Simulation summary

molybdenum dinitride (P-6m2), arsenic on the nitrogen site, on 1 of 36 sublattice sites by SevenNet-0 (machine-learned potential) => substitution energy E_sub 3.33 eV
c-Zr3N4 (I-43d), Re substituting for Zr, 1 in 12 by MACE-MPA-0+D3(BJ) (machine-learned potential) => substitution energy E_sub 4.75 eV
Cd2Hg3S3Se2 (Imm2), antimony on the selenium site (site 2 of 2), on 1 of 6 sublattice sites by r2SCAN => substitution energy E_sub 1.97 eV
CaAgAl6 (P4/mmm), gallium on the aluminum site (4-fold site), on 1 of 24 sublattice sites by HSE06 => substitution energy E_sub 0.02 eV
PdIn (Pm-3m), Mg substituting for In, 1 in 16 by PBEsol => substitution energy E_sub -0.75 eV
niobium monoxide (Pm-3m), carbon on the oxygen site, on 1 of 12 sublattice sites by r2SCAN+D3(BJ)-ATM => substitution energy E_sub 4.26 eV
LaCu3O4 (Pm-3n), iron on the copper site, on 1 of 12 sublattice sites by r2SCAN+rVV10 => substitution energy E_sub -1.28 eV
rhombohedral lanthanum aluminate, hydrogen on the oxygen site, on 1 of 24 sublattice sites by SCAN+rVV10 (remark: doubtful: it includes the strain energy of another functional's geometry) => substitution energy E_sub 6.95 eV
RuRhNi2Al4 (P4/mmm), Ag substituting for Ru, 1 in 4 by MACE-MPA-0 (machine-learned potential) => substitution energy E_sub 1.80 eV
TiCr (P63/mmc), vanadium on the chromium site, on 1 of 18 sublattice sites by PBEsol => substitution energy E_sub 0.22 eV
Ti5Te4 (I4/m), hafnium on the titanium site (7-fold site), on 1 of 15 sublattice sites by TPSS (remark: doubtful: it includes the strain energy of another functional's geometry) => substitution energy E_sub 0.18 eV
cubic barium disilicide, gallium on the silicon site, on 1 of 16 sublattice sites by r2SCAN (remark: doubtful) => substitution energy E_sub -0.21 eV